According to r²SCAN+U, monoclinic La2ScTiO6 (P21/c) has a net magnetization of 0.1 μB/atom. At the r²SCAN level, Ti2Ni9As (P4/mmm) shows a V_zz at the Ti nucleus of 0.24 ×10²¹ V/m², an electric field gradient asymmetry η at the titanium nucleus of 0.00, a Ti NQCC (absolute value) of 1.42 MHz, a highest ν_NQR(Ti) of 0.305 MHz, a V_zz at the As nucleus of 2.94 ×10²¹ V/m² and an electric field gradient asymmetry η at the arsenic nucleus of 0.00.